Calculated properties

Calculations on monoclinic VO3 in C2/m with rVV10 yield a largest spin moment on one atom of 0.624 μB. Calculations on neutral Te_Se (site 1 of 4) in trigonal Mn3Se4Te2 in P3m1 (36-atom cell) with HISS yield a largest spin moment on one atom of 4.094 μB.